## CuSn$_2$ (111) [Fm$\bar{3}$m], 7.4 Å film
HSEsol results
remark: doubtful: it includes the strain energy of another functional's geometry
surface energy γ: 0.5 J m⁻²

## Nb$_3$CN$_2$ (110) [P2$_1$], 8.8 Å film
MACE-MPA-0 (machine-learned potential) results
surface energy γ: 2.0 J m⁻²

## ZrFe$_6$Ge$_6$ (10$\bar{1}$1) [P6/mmm], 3.8 Å film
r²SCAN results
remark: not the ground state; doubtful
surface energy γ: 1.4 J m⁻²

## MgCdSSe (010) [Pm], 14.6 Å film
mBEEF results
remark: doubtful: it includes the strain energy of another functional's geometry
surface energy γ: 0.4 J m⁻²

## Fe$_5$Co (11$\bar{2}$0) [P$\bar{3}$m1], 7.9 Å film
HSE12s results
remark: doubtful: it includes the strain energy of another functional's geometry
surface energy γ: 1.9 J m⁻²

## Ag$_3$Te (311) [Pm$\bar{3}$m], 7.7 Å film
HSE results
remark: doubtful: it includes the strain energy of another functional's geometry
surface energy γ: 0.2 J m⁻²

## InAl$_3$P$_3$Sb (11$\bar{2}$0) [R3m], 8.1 Å film
r²SCAN results
surface energy γ: 0.7 J m⁻²

## Sr$_3$Cu$_2$Ge$_3$ (010) [Cmcm], 11.4 Å film
PET-OMat-S (machine-learned potential) results
surface energy γ: 0.6 J m⁻²

## HgSnBi$_2$ (110) [Fm$\bar{3}$m], 8.1 Å film
HISS+SOC results
remark: doubtful: it includes the strain energy of another functional's geometry
surface energy γ: 0.2 J m⁻²

## La2NiAgZn [P21/m], (001) surface, 20.7 Å film
r²SCAN results
surface energy γ: 0.7 J m⁻²

## ZrPdAg (11$\bar{2}$0) [P6$_3$/mmc], 9.4 Å film
GGA-PBEsol results
surface energy γ: 1.6 J m⁻²

## Ag$_2$In$_2$Sn (101) [P4/mbm], 7.6 Å film
r²SCAN results
surface energy γ: 0.4 J m⁻²

## TiHf$_2$NbC$_4$ (11$\bar{2}$0) [R3m], 4.8 Å film
r²SCAN results
surface energy γ: 3.8 J m⁻²

## MgCu$_5$ (10$\bar{1}$0) [R32], 5.2 Å film
r2SCAN+rVV10 results
surface energy γ: 1.8 J m⁻²

## Mg$_3$Ni$_2$In$_2$ (0001) [R$\bar{3}$m], 13.9 Å film
LDA results
remark: doubtful: it includes the strain energy of another functional's geometry
surface energy γ: 1.0 J m⁻²

## CsRbBi2S4 [C2], (100) surface, 11.8 Å film
PET-MAD-S 1.6 (machine-learned potential) results
surface energy γ: 0.3 J m⁻²